Relaxed structures from a DFT study of Ni on Ga's site in Ga7AlAs8 (F-43m)

They can include metastable forms and reference structures, such as a clean host or a free molecule. Learned potentials proposed many of the starting structures, and made any amorphous part.

A periodic cell (Al4As32Ga27Ni, charge +1), relaxed in DD-RSH-CAM:
64
Lattice="0 11.3396 0 -11.3396 0 0 0 0 11.3396" pbc="T T T"
Al -0.006 5.656 0.011
Ga -2.834 8.501 0
Al -5.684 11.323 0.002
As -1.4 1.329 1.402
As -7.104 1.407 1.396
As -9.926 4.232 1.405
As -4.244 4.237 1.416
As -7.097 7.091 1.422
As -1.416 7.077 1.413
As -10.009 9.936 1.398
As -4.263 9.922 1.411
Ga -8.536 0.002 2.806
Ga -5.681 2.828 2.815
Ga -0.001 2.808 2.811
Ga -8.511 5.664 2.827
Ga -2.837 5.675 2.829
Ga -5.665 8.507 2.833
Ga -0.005 8.504 2.839
Ga -2.842 11.335 2.835
As -4.258 1.42 4.246
As -7.085 4.248 4.249
As -1.429 4.243 4.243
As -9.92 7.086 4.249
As -7.1 9.918 4.24
As -9.947 1.396 4.259
As -4.269 7.072 4.265
As -1.418 9.924 4.26
Ga -5.662 0.01 5.661
Ga -8.506 2.833 5.654
Ga -2.834 2.829 5.671
Ga -11.331 5.676 5.658
Al -5.677 5.664 5.673
Ga -8.512 8.52 5.676
Ga -2.831 8.503 5.665
Al -0.017 11.333 5.683
As -7.073 1.425 7.067
As -1.413 1.418 7.099
As -9.915 4.269 7.067
As -4.255 4.256 7.085
As -7.09 7.087 7.08
As -1.422 7.091 7.095
As -9.93 9.936 7.098
As -4.251 9.912 7.091
Ga -8.498 0.041 8.492
Ga -2.81 0 8.528
Ga -11.299 2.842 8.492
Ga -5.656 2.834 8.504
Ga -8.506 5.683 8.503
Ga -2.82 5.658 8.511
Ga -5.675 8.51 8.511
Ga -0.001 8.533 8.531
As -9.922 1.419 9.912
As -4.261 1.392 9.936
As -1.401 4.234 9.925
As -7.073 4.265 9.909
As -9.943 7.078 9.937
As -4.253 7.083 9.915
As -7.11 9.93 9.918
As -1.402 9.94 10
Ni -11.302 0.037 11.304
Ga -8.499 2.84 11.297
Ga -2.804 2.801 11.337
Ga -5.664 5.676 11.33
Ga -8.536 8.529 11.338

A periodic cell (Al4As32Ga27Ni, charge +1), relaxed in DD-RSH-CAM:
64
Lattice="0 11.3396 0 -11.3396 0 0 0 0 11.3396" pbc="T T T"
Ga -2.822 2.816 0
Al -0.01 5.657 0.004
Ga -8.524 8.517 0
Al -5.683 11.33 0.005
As -7.1 1.411 1.408
As -1.428 1.377 1.425
As -9.93 4.24 1.408
As -4.255 4.248 1.422
As -7.093 7.086 1.423
As -1.417 7.078 1.411
As -9.964 9.912 1.425
As -4.262 9.925 1.412
Ga -2.841 0 2.838
Ga -5.677 2.83 2.825
Ga -0.004 2.817 2.82
Ga -8.511 5.663 2.824
Ga -2.835 5.676 2.829
Ga -5.664 8.505 2.83
Ga -0.001 8.498 2.837
Ga -8.522 11.335 2.819
As -1.428 4.248 4.25
As -9.94 1.399 4.261
As -4.26 1.419 4.253
As -7.09 4.251 4.251
As -9.921 7.081 4.253
As -4.269 7.071 4.265
As -7.091 9.913 4.251
As -1.415 9.923 4.258
Ga -5.664 0.008 5.66
Ga -8.507 2.834 5.658
Ga -2.83 2.829 5.672
Ga -11.332 5.675 5.66
Al -5.678 5.662 5.673
Ga -8.51 8.509 5.671
Ga -2.834 8.505 5.66
Al -0.009 11.33 5.68
As -7.073 1.42 7.069
As -1.414 1.411 7.095
As -9.92 4.267 7.07
As -4.256 4.251 7.084
As -7.088 7.084 7.085
As -1.427 7.084 7.087
As -9.927 9.925 7.095
As -4.255 9.912 7.088
Ga -8.492 0.024 8.487
Ga -11.316 2.848 8.486
Ga -5.661 2.833 8.502
Ga -8.506 5.678 8.502
Ga -2.83 5.663 8.506
Ga -5.676 8.511 8.508
Ga -0.006 8.518 8.518
Ga -2.822 11.334 8.518
As -4.264 1.399 9.936
As -9.887 1.453 9.882
As -1.413 4.239 9.923
As -7.073 4.266 9.915
As -9.942 7.076 9.934
As -4.258 7.081 9.917
As -7.101 9.927 9.924
As -1.426 9.914 9.961
Ni -11.291 0.05 11.29
Ga -8.492 2.848 11.312
Ga -5.665 5.676 11.328
Ga -2.841 8.5 11.336

A periodic cell (Al4As32Ga27Ni, charge -1, net moment 2 μB), relaxed in DD-RSH-CAM:
64
Lattice="0 11.3396 0 -11.3396 0 0 0 0 11.3396" pbc="T T T"
Ga -2.818 2.805 0.025
Ga -5.666 5.676 0.003
Al -0.009 5.656 0.003
Ga -8.534 8.521 0.024
Al -5.683 11.331 0.003
As -7.093 1.413 1.412
As -1.409 1.381 1.407
As -9.928 4.245 1.412
As -4.252 4.247 1.408
As -7.093 7.09 1.41
As -1.417 7.083 1.409
As -9.957 9.931 1.408
As -4.256 9.925 1.409
Ga -2.83 0.017 2.825
Ga -5.672 2.83 2.829
Ga -0.026 2.807 2.815
Ga -8.511 5.668 2.828
Ga -2.835 5.668 2.83
Ga -11.323 8.509 2.824
Ga -5.671 8.506 2.831
Ga -8.532 11.314 2.814
As -1.413 4.247 4.247
As -7.093 9.927 4.247
As -9.94 1.399 4.255
As -4.256 1.413 4.252
As -7.091 4.25 4.256
As -9.926 7.085 4.253
As -4.263 7.077 4.258
As -1.413 9.926 4.252
Ga -8.517 2.823 5.663
Ga -2.834 2.832 5.669
Al -5.676 5.661 5.672
Ga -0.005 5.675 5.66
Ga -8.507 8.506 5.67
Ga -2.834 8.506 5.665
Ga -5.665 11.334 5.66
Al -0.009 11.333 5.681
As -7.076 1.41 7.069
As -1.421 1.413 7.091
As -9.929 4.265 7.07
As -4.26 4.252 7.088
As -7.087 7.077 7.087
As -1.411 7.09 7.086
As -9.928 9.92 7.09
As -4.25 9.928 7.087
Ga -8.5 0.019 8.494
Ga -11.32 2.84 8.494
Ga -5.669 2.823 8.51
Ga -8.516 5.671 8.512
Ga -2.83 5.669 8.505
Ga -5.672 8.509 8.505
Ga -0.027 8.52 8.53
Ga -2.82 11.313 8.53
As -4.26 1.402 9.936
As -9.884 1.456 9.879
As -1.418 4.243 9.923
As -7.072 4.266 9.924
As -9.939 7.079 9.935
As -4.258 7.082 9.92
As -7.096 9.922 9.924
As -1.409 9.931 9.954
Ni -11.297 0.042 11.295
Ga -8.499 2.841 11.315
Ga -2.83 8.51 11.315

A periodic cell (Al4As32Ga27Ni, charge -2, net moment 1 μB), relaxed in DD-RSH-CAM:
64
Lattice="0 11.3396 0 -11.3396 0 0 0 0 11.3396" pbc="T T T"
Ni -11.304 0.041 0.049
Ga -2.833 2.817 0.027
Ga -8.524 8.507 0.026
As -7.105 1.404 1.405
As -1.412 1.391 1.362
As -9.936 4.235 1.404
As -4.268 4.259 1.405
As -7.083 7.074 1.405
As -1.413 7.097 1.399
As -9.95 9.929 1.36
As -4.242 9.927 1.398
Ga -2.815 0.047 2.799
Ga -5.682 2.824 2.818
Ga -0.058 2.799 2.796
Ga -8.516 5.658 2.818
Ga -2.832 5.676 2.816
Ga -11.292 8.525 2.798
Ga -5.664 8.508 2.815
Ga -8.542 11.282 2.797
As -9.943 1.398 4.236
As -4.27 1.405 4.248
As -7.097 4.243 4.25
As -1.417 4.253 4.244
As -9.934 7.07 4.248
As -4.265 7.075 4.25
As -7.086 9.923 4.243
As -1.414 9.925 4.227
Ga -8.526 2.814 5.659
Ga -2.839 2.825 5.658
Al -5.681 5.658 5.662
Ga -0.005 5.665 5.668
Ga -8.515 8.502 5.657
Ga -2.831 8.509 5.651
Ga -5.675 11.335 5.668
Al -0.011 11.328 5.664
As -7.098 1.399 7.08
As -1.423 1.407 7.08
As -9.941 4.243 7.079
As -4.266 4.246 7.077
As -7.093 7.074 7.075
As -1.416 7.091 7.082
As -9.933 9.916 7.08
As -4.25 9.923 7.081
Ga -8.543 0.032 8.524
Ga -11.307 2.798 8.523
Ga -5.679 2.817 8.504
Ga -8.522 5.661 8.503
Ga -2.835 5.665 8.497
Ga -5.675 8.503 8.497
Ga -0.046 8.532 8.535
Ga -2.808 11.294 8.534
As -9.981 1.358 9.948
As -4.263 1.399 9.926
As -7.097 4.243 9.923
As -1.421 4.241 9.915
As -9.941 7.075 9.926
As -4.255 7.084 9.918
As -7.098 9.919 9.915
As -1.355 9.985 9.966
Ga -8.548 2.792 11.28
Ga -5.676 5.666 11.322
Al -0.014 5.655 11.338
Ga -2.798 8.541 11.273
Al -5.685 11.327 11.338

A periodic cell (Al4As32Ga27Ni, charge -3), relaxed in DD-RSH-CAM:
64
Lattice="0 11.3396 0 -11.3396 0 0 0 0 11.3396" pbc="T T T"
Al 0 5.658 -0.001
Al -5.669 11.325 -0.001
Ni -0.004 11.32 0.004
Ga -2.789 2.784 0.063
Ga -8.539 8.537 0.064
As -1.291 1.327 1.291
As -9.997 10.034 1.291
As -7.101 1.404 1.405
As -9.923 4.226 1.405
As -4.246 4.26 1.411
As -7.065 7.076 1.41
As -1.391 7.124 1.39
As -4.202 9.934 1.391
Ga -2.763 0.088 2.762
Ga -5.668 2.821 2.817
Ga -0.063 2.784 2.788
Ga -8.507 5.659 2.818
Ga -2.807 5.69 2.806
Ga -5.638 8.519 2.806
Ga -11.238 8.565 2.76
Ga -8.539 11.26 2.787
As -9.93 1.392 4.231
As -4.245 1.413 4.245
As -1.412 4.259 4.246
As -9.916 7.081 4.245
As -4.25 7.077 4.25
As -7.065 9.915 4.249
As -1.392 9.934 4.202
As -7.086 4.241 4.251
Ga -2.806 8.518 5.638
Ga -5.665 0.011 5.664
Ga -8.517 2.809 5.665
Ga -2.817 2.82 5.667
Ga -11.316 5.659 5.663
Al -5.67 5.658 5.669
Ga -8.507 8.509 5.666
Al 0 11.325 5.668
As -7.096 1.397 7.095
As -1.405 1.403 7.102
As -9.927 4.231 7.095
As -4.252 4.241 7.085
As -7.085 7.077 7.085
As -1.41 7.076 7.065
As -9.923 9.921 7.101
As -4.249 9.915 7.064
Ga -5.665 2.809 8.516
Ga -8.516 5.662 8.515
Ga -2.819 5.659 8.506
Ga -5.667 8.508 8.506
Ga -0.065 8.537 8.539
Ga -2.788 11.26 8.538
Ga -8.567 0.062 8.567
Ga -11.264 2.762 8.566
As -4.231 1.392 9.93
As -7.095 4.231 9.926
As -1.406 4.226 9.923
As -9.931 7.095 9.93
As -4.246 7.08 9.916
As -7.101 9.92 9.922
As -1.291 10.034 9.996
As -10.054 1.274 10.055
Ga -2.762 8.564 11.237
Ga -8.565 2.762 11.263
Ga -5.665 5.659 11.316

A periodic cell (Al4As32Ga27Ni, charge -3, net moment 2 μB), relaxed in DD-RSH-CAM with forces of up to 0.11 eV/Å left:
64
Lattice="0 11.3396 0 -11.3396 0 0 0 0 11.3396" pbc="T T T"
Al -0.002 5.662 0
Ga -8.534 8.523 0.044
Al -5.666 11.325 0
Ga -2.808 2.804 0.056
As -9.967 9.986 1.34
As -7.091 1.399 1.402
As -1.361 1.392 1.394
As -9.928 4.233 1.399
As -4.255 4.261 1.413
As -7.073 7.08 1.405
As -1.402 7.098 1.404
As -4.219 9.929 1.397
Ga -2.799 0.048 2.806
Ga -5.67 2.816 2.821
Ga -0.042 2.816 2.826
Ga -8.508 5.657 2.815
Ga -2.823 5.67 2.826
Ga -11.275 8.536 2.79
Ga -5.657 8.511 2.814
Ga -8.534 11.281 2.803
As -9.925 1.402 4.238
As -7.076 4.253 4.244
As -9.91 7.086 4.239
As -4.258 7.08 4.247
As -7.073 9.92 4.245
As -1.403 9.921 4.228
As -4.244 1.415 4.25
As -1.411 4.259 4.26
Ga -5.666 0.006 5.66
Ga -8.506 2.812 5.661
Ga -2.815 2.814 5.678
Ga -11.319 5.664 5.659
Al -5.669 5.655 5.672
Ga -8.509 8.511 5.668
Ga -2.822 8.5 5.656
Al -0.002 11.324 5.664
As -7.073 1.415 7.081
As -1.395 1.395 7.101
As -4.246 4.244 7.081
As -9.904 4.252 7.074
As -7.077 7.083 7.074
As -1.41 7.063 7.065
As -9.927 9.928 7.094
As -4.258 9.913 7.063
Ga -8.52 0.04 8.522
Ga -11.274 2.802 8.524
Ga -5.651 2.805 8.52
Ga -2.816 5.647 8.511
Ga -8.506 5.665 8.514
Ga -5.67 8.503 8.51
Ga -0.044 8.5 8.508
Ga -2.809 11.267 8.52
As -4.219 1.391 9.933
As -7.073 4.244 9.91
As -1.395 4.226 9.93
As -9.926 7.089 9.922
As -4.245 7.074 9.912
As -7.091 9.924 9.925
As -1.363 9.93 9.933
As -9.946 1.366 9.962
Ni -0.035 0.035 11.287
Ga -8.519 2.805 11.287
Ga -5.667 5.663 11.32
Ga -2.801 8.519 11.278

A periodic cell (Al4As32Ga27Ni, charge +1, net moment 2 μB), relaxed in DD-RSH-CAM:
64
Lattice="0 11.3396 0 -11.3396 0 0 0 0 11.3396" pbc="T T T"
Al -0.007 5.67 0.002
Ga -8.484 8.505 0.013
Ni 0.001 11.237 0.028
Al -5.677 11.329 0.002
As -7.086 1.418 1.401
As -1.405 1.391 1.379
As -4.236 4.246 1.412
As -9.923 4.256 1.405
As -7.067 7.066 1.417
As -1.406 7.103 1.399
As -4.258 9.926 1.41
As -9.871 9.886 1.463
Ga -8.486 0.029 2.844
Ga -2.821 0.029 2.813
Ga -11.334 2.825 2.808
Ga -5.664 2.846 2.825
Ga -8.499 5.672 2.835
Ga -2.822 5.695 2.821
Ga -11.319 8.509 2.842
Ga -5.656 8.513 2.833
As -4.256 1.418 4.244
As -1.422 4.247 4.226
As -1.412 9.932 4.24
As -9.938 1.404 4.259
As -7.085 4.249 4.254
As -9.929 7.069 4.263
As -4.26 7.073 4.257
As -7.084 9.92 4.254
Ga -5.667 0.024 5.671
Ga -8.511 2.845 5.671
Ga -2.828 2.845 5.661
Ga -11.328 5.654 5.674
Al -5.676 5.675 5.674
Ga -8.506 8.513 5.672
Ga -2.826 8.523 5.652
Al -0.005 11.33 5.674
As -7.096 1.417 7.083
As -1.412 1.419 7.074
As -9.935 4.239 7.102
As -4.262 4.252 7.075
As -7.095 7.083 7.087
As -1.427 7.078 7.066
As -9.922 9.929 7.085
As -4.258 9.921 7.078
Ga -8.525 0.04 8.526
Ga -2.842 0.036 8.494
Ga -11.322 2.816 8.533
Ga -5.677 2.849 8.505
Ga -8.516 5.682 8.512
Ga -2.836 5.675 8.5
Ga -5.673 8.517 8.505
Ga 0.001 8.519 8.5
As -4.279 1.411 9.925
As -7.11 4.247 9.921
As -1.419 4.258 9.915
As -9.941 7.093 9.937
As -4.273 7.073 9.917
As -7.096 9.928 9.916
As -1.469 9.905 9.879
As -9.978 1.367 9.961
Ga -8.532 2.816 11.31
Ga -2.817 2.829 11.338
Ga -5.667 5.65 11.333
Ga -2.844 8.512 11.321

A periodic cell (Al4As32Ga27Ni, net moment 1 μB), relaxed in DD-RSH-CAM:
64
Lattice="0 11.3396 0 -11.3396 0 0 0 0 11.3396" pbc="T T T"
Ga -2.827 2.821 0.023
Ga -5.661 5.678 0.001
Al -0.006 5.654 0.003
Ga -8.519 8.514 0.024
Ga -2.835 8.505 0.002
Al -5.688 11.332 0.003
As -7.103 1.41 1.41
As -1.429 1.375 1.392
As -9.929 4.237 1.411
As -4.257 4.252 1.414
As -7.087 7.081 1.413
As -1.41 7.076 1.412
As -9.966 9.912 1.391
As -4.264 9.929 1.412
Ga -2.83 0.013 2.829
Ga -5.674 2.831 2.829
Ga -0.019 2.806 2.811
Ga -8.508 5.666 2.829
Ga -2.835 5.676 2.835
Ga -11.327 8.51 2.829
Ga -5.665 8.505 2.835
Ga -8.533 11.32 2.811
As -9.942 1.397 4.25
As -4.257 1.412 4.247
As -1.418 4.245 4.241
As -9.93 7.081 4.247
As -7.094 9.922 4.242
As -7.092 4.247 4.253
As -4.266 7.075 4.265
As -1.415 9.925 4.253
Ga -5.659 0.004 5.663
Ga -8.512 2.828 5.663
Ga -2.829 2.83 5.668
Ga -11.338 5.679 5.664
Al -5.678 5.664 5.676
Ga -8.511 8.51 5.667
Ga -2.829 8.511 5.671
Al -0.007 11.331 5.678
As -7.073 1.412 7.067
As -1.412 1.413 7.088
As -4.259 4.248 7.08
As -9.928 4.266 7.067
As -7.093 7.083 7.082
As -1.42 7.088 7.094
As -9.924 9.926 7.089
As -4.252 9.921 7.094
Ga -8.495 0.027 8.495
Ga -2.815 0 8.533
Ga -11.315 2.845 8.495
Ga -5.665 2.833 8.511
Ga -8.508 5.674 8.51
Ga -2.83 5.664 8.511
Ga -5.674 8.509 8.512
Ga 0 8.525 8.532
As -9.894 1.448 9.879
As -4.267 1.401 9.934
As -1.416 4.239 9.922
As -7.075 4.265 9.921
As -9.937 7.074 9.934
As -4.253 7.085 9.919
As -7.102 9.923 9.92
As -1.425 9.915 9.952
Ni -11.296 0.045 11.297
Ga -8.499 2.842 11.312

A periodic cell (Al4As32Ga27Ni, charge -1, net moment 2 μB), relaxed in HSE06:
64
Lattice="0 11.3396 0 -11.3396 0 0 0 0 11.3396" pbc="T T T"
Ga -2.805 2.8 0.02
Al -0.003 5.665 0.005
Ga -8.54 8.534 0.021
Al -5.675 11.335 0.005
As -1.368 1.342 1.365
As -7.09 1.422 1.415
As -9.917 4.25 1.415
As -4.245 4.247 1.412
As -7.092 7.094 1.411
As -1.419 7.089 1.416
As -4.251 9.92 1.416
As -9.998 9.972 1.365
Ga -2.814 0.021 2.81
Ga -5.662 2.829 2.834
Ga -0.014 2.797 2.8
Ga -8.51 5.678 2.834
Ga -2.83 5.67 2.833
Ga -11.317 8.526 2.81
Ga -5.67 8.508 2.833
Ga -8.543 11.325 2.8
As -4.241 1.41 4.25
As -1.411 4.238 4.244
As -7.084 4.255 4.244
As -9.93 7.098 4.25
As -7.1 9.929 4.244
As -1.413 9.927 4.243
As -9.929 1.411 4.257
As -4.259 7.08 4.258
Ga -5.668 0.005 5.659
Ga -8.504 2.836 5.663
Ga -2.824 2.823 5.676
Ga -11.335 5.671 5.659
Al -5.675 5.665 5.674
Ga -8.516 8.515 5.675
Ga -2.829 8.51 5.658
Al -0.003 11.335 5.678
As -7.077 1.418 7.075
As -1.408 1.411 7.107
As -9.922 4.262 7.075
As -4.244 4.255 7.084
As -7.085 7.097 7.084
As -1.413 7.091 7.085
As -9.927 9.93 7.108
As -4.248 9.927 7.085
Ga -8.504 0.035 8.513
Ga -11.305 2.835 8.513
Ga -5.662 2.833 8.502
Ga -8.507 5.677 8.502
Ga -2.827 5.669 8.509
Ga -5.67 8.512 8.509
Ga -0.026 8.526 8.541
Ga -2.813 11.314 8.541
As -9.9 1.44 9.925
As -4.257 1.412 9.93
As -1.413 4.244 9.925
As -7.075 4.265 9.916
As -9.927 7.082 9.93
As -4.259 7.081 9.924
As -7.096 9.926 9.925
As -1.4 9.939 10.001
Ni -11.307 0.033 11.26
Ga -8.494 2.845 11.315
Ga -5.669 5.67 11.336
Ga -2.837 8.502 11.323

A periodic cell (Al4As32Ga27Ni, net moment 3 μB), relaxed in DD-RSH-CAM:
64
Lattice="0 11.3396 0 -11.3396 0 0 0 0 11.3396" pbc="T T T"
Ga -2.82 2.834 0.024
Ga -5.679 5.66 0.004
Al -0.008 5.665 -0.001
Ga -8.506 8.52 0.024
Al -5.675 11.331 -0.001
As -7.085 1.415 1.407
As -1.401 1.417 1.403
As -9.924 4.255 1.407
As -4.252 4.26 1.42
As -7.079 7.087 1.419
As -1.402 7.099 1.406
As -9.923 9.939 1.403
As -4.241 9.938 1.406
Ga -8.509 0.005 2.826
Ga -2.815 0.037 2.825
Ga -11.334 2.831 2.826
Ga -5.667 2.84 2.833
Ga -8.499 5.672 2.833
Ga -2.824 5.691 2.828
Ga -11.302 8.525 2.825
Ga -5.649 8.516 2.828
As -1.421 4.248 4.237
As -7.091 9.92 4.237
As -1.41 9.93 4.244
As -9.933 1.407 4.262
As -4.257 1.419 4.255
As -7.084 4.256 4.258
As -9.921 7.082 4.255
As -4.262 7.078 4.259
Ga -5.68 0.013 5.662
Ga -8.503 2.837 5.673
Ga -2.825 2.836 5.67
Ga -11.328 5.66 5.662
Al -5.671 5.67 5.679
Ga -8.504 8.515 5.669
Ga -2.824 8.515 5.657
Al -0.006 11.332 5.676
As -7.087 1.415 7.089
As -1.404 1.42 7.087
As -4.258 4.248 7.083
As -9.926 4.253 7.089
As -7.093 7.083 7.083
As -1.421 7.069 7.068
As -9.919 9.935 7.087
As -4.271 9.919 7.067
Ga -8.522 0.039 8.53
Ga -2.846 0.014 8.487
Ga -11.301 2.818 8.53
Ga -5.667 2.836 8.516
Ga -8.504 5.673 8.516
Ga -2.83 5.664 8.508
Ga -11.326 8.494 8.487
Ga -5.675 8.51 8.508
As -1.48 9.86 9.845
As -4.256 1.408 9.935
As -7.098 4.242 9.93
As -1.412 4.247 9.918
As -9.931 7.084 9.934
As -4.273 7.066 9.917
As -7.094 9.928 9.917
As -9.965 1.376 9.965
Ga -8.526 2.814 11.319
Ga -2.846 8.494 11.325
Ni -0.072 11.269 11.319
